First-principles data

Formula	Space group	Case	Functional	Remark	Result	experiment
monoclinic AlGa3In2As6	Cm	-	PET-MAD-S 1.6 (machine-learned potential)	-	volume 25 Å^3/atom	-
Co4GeSi	P-6m2	-	AM05	doubtful: it includes the strain energy of another functional's geometry	formation enthalpy -0.3 eV atom⁻¹	-
tetragonal PdCs2Cl4	P4/mmm	-	PBE	without LO-TO splitting	highest phonon wavenumber at q = 0 (without LO–TO splitting) 304 cm^-1	-
ScRh6C2Se2	Pm	+2% biaxial strain in the (010) plane	PBEsol	-	longest center-to-vertex distance in the Sc coordination polyhedron 2.534 Å; strain along the (010) plane normal -2.544 %	-
NaCrO2	C2/m	-	r2SCAN	-	arithmetic mean of the Voigt and Reuss shear moduli 91.50 GPa; Hill-averaged Young's modulus 224.6 GPa; largest on-site spin moment 2.418 Bohr magnetons; polycrystalline Poisson's ratio ν (Hill average) 0.227; v_L (polycrystal) 7.682 km/s; S-wave velocity of the polycrystalline material 4.565 km/s	-
Au2Ni3In2	Cm	-	MACE-MPA-0 (machine-learned potential)	-	volume 17 Å^3/atom	-
rock-salt ScS	Fm-3m	+1.5% biaxial strain in the (110) plane	r2SCAN	without LO-TO splitting	highest phonon wavenumber at q = 0 (without LO–TO splitting) 313 cm^-1	-
rhombohedral CoO	R3m	-	PBE+U	-	largest on-site spin moment 2.558 Bohr magnetons	CoO (NaCl type, Fm-3m): ordered moment = 3.8 μB (for Co, extrapolated to 0 K)
monoclinic Sn2In2Cu	C2/c	-4.5% strain along [010], no Poisson relaxation	MACE-MPA-0 (machine-learned potential)	-	energy relative to the unstrained structure 10.33 meV/atom; uniaxial stress (+ tensile, − compressive) -3.254 GPa	-
Cs4SnPI3	P-6m2	+1.5% uniaxial strain along [0001], other dimensions held	PBE	-	uniaxial stress (+ tensile, − compressive) 0.691 GPa	-
monoclinic InGa2BP4	Pm	-	PET-OMAD-S (machine-learned potential)	-	formation enthalpy -0.2 eV atom⁻¹	-
trigonal Cd5MgS3Se3	P3m1	-	WC	-	calculated E_g 0.7 eV	-